First-principles data

| compound | symmetry | system | method | result |
|---|---|---|---|---|
| rhombohedral K2Sn2O3 | - | - | r2SCAN+rVV10 | B0 36 GPa |
| Mg2In4Se3S5 | Cm, monoclinic | - | DD-r2SCANH with spin-orbit coupling | computed band gap 2.48 eV |
| Cu5TaO6 | P-1 | - | r2SCAN+U with the gap of HSE06, with independent particles | extinction coefficient k of the film at 193 nm 1.53; film refractive index at 193 nm 1.94 |
| LaZnGaAs2O | P-4m2, tetragonal | temperature: 300 | Boltzmann equation in PET-MAD, on a structure that the potential relaxed and DFT didn't | MLIP-BTE fraction of phonon thermal conductivity arising from intermode tunneling at 300 K 7.46 %; Γ_4ph/Γ_total of heat-carrying modes (300 K, BTE, ML potential) 8.6 %; Λ at κ_cum/κL = 0.5 (MLP-based phonon BTE, 300 K) 6.8 nm; lattice thermal conductivity κa at 300 K (Boltzmann transport, ML potential) 3.44 W/m-K; MLIP-based phonon thermal conductivity in the b direction at 300 K from Boltzmann transport theory 3.44 W/m-K; c-axis phonon thermal conductivity κph at T = 300 K (Boltzmann transport equation, MLFF) 0.56 W/m-K |